crystal  space group  functional  result
LiMg4Zn2AlO8  I4/mmm  r2SCAN+rVV10  density 4.45 g/cm³; energy above competing phases 30 meV/atom; cohesive energy 5.08 eV/atom
cubic Co13Ni16  I-43m  DFT-r2SCAN  density 9.04 g/cm³; energy above competing phases 83 meV/atom; cohesive energy 4.63 eV/atom; states at Fermi level 0.83 per eV per atom